Calculated properties

Crystal & Space group & System & Functional & Remark & Result \\
\hline
Sc (scandium) & #194 & cleavage fracture on (01$\bar{1}$2) planes, interlayer spacing 1.29 Å at the cleavage plane & r2SCAN meta-GGA & not checked against measurements; a lower, probably false magnetic state was set aside & relaxed work of separation (both faces together, in the 1×1 cell) 2.63 J/m²; rigid work of separation (both faces together, unrelaxed) 2.78 J/m²; peak traction (in rigid separation) 11.5 GPa; opening at the peak traction 1.01 Å; rigid work of separation per broken bond 0.45 eV \\
Ru (ruthenium) & #194 & cleavage fracture on (11$\bar{2}$2) planes, interlayer spacing 1.14 Å at the cleavage plane & r2SCAN meta-GGA & not checked against measurements & relaxed work of separation (both faces together, in the 1×1 cell) 6.83 J/m²; rigid work of separation (both faces together, unrelaxed) 7.15 J/m²; peak traction (in rigid separation) 44.1 GPa; opening at the peak traction 0.54 Å; rigid work of separation per broken bond 0.75 eV \\
Ir (iridium) & #225 & (111) cleavage with Pb replacing Ir atoms at the fracture plane, 1 Pb per 4 primitive in-plane unit cells (planar density 3.91 × 10¹⁴ cm⁻²), electrically neutral cell, fracture plane between layers initially 2.22 Å apart & PBEsol on rescaled r2SCAN geometries & not checked against measurements & relaxed work of separation (both faces together) 3.28 J/m² \\
SrF2 & Fm-3m & cleavage on the (211) plane, fluorite-type structure, cut between atomic planes 1.18 Å apart, with Sr and F outermost on both sides & PBEsol on rescaled r2SCAN geometries & not checked against measurements; the clean faces are a reconstruction, which may need heat to form & relaxed work of separation (both faces together, in the 1×1 cell) 1.176 J/m² \\
LiF & Fm-3m & cleavage on the (211) plane, with a stepped cut in a cell of 5.64 × 6.91 Å & HSE06 on r2SCAN geometries & not checked against measurements; the clean faces are a reconstruction, which may need heat to form & relaxed work of separation (both faces together, for the lowest structure found in r2SCAN) 1.348 J/m² \\
BeTe (beryllium telluride) & #216 & cleavage fracture on (100) planes, stepped cut, 5.66 × 5.66 Å cell & r2SCAN+rVV10 on r2SCAN geometries & not checked against measurements; the clean faces are a reconstruction, which may need heat to form; may depend on the slab's thickness & relaxed work of separation (both faces together, for the lowest structure found in r2SCAN) 1.763 J/m² \\
LiNbO$_{3}$ (lithium niobate) & #161 & cleavage fracture on (10$\bar{1}$1) planes, LiNbO$_{3}$-type, non-planar (corrugated) cut, the two halves interlocking by 0.60 Å, O-terminated on both sides & r2SCAN meta-GGA & not checked against measurements; may depend on the slab's thickness; the slab may have begun to change phase, so it may depend on the thickness & relaxed work of separation (both faces together, in the 1×1 cell) 2.64 J/m² \\
Mo (molybdenum) & #229 & (100) cleavage with Cr replacing Mo atoms at the fracture plane, 1 Cr per 4 primitive in-plane unit cells (planar density 2.52 × 10¹⁴ cm⁻²), electrically neutral cell, fracture plane between layers initially 1.58 Å apart & RPBE on rescaled r2SCAN geometries & not checked against measurements; may be of another magnetic state & relaxed work of separation (both faces together) 5.76 J/m² \\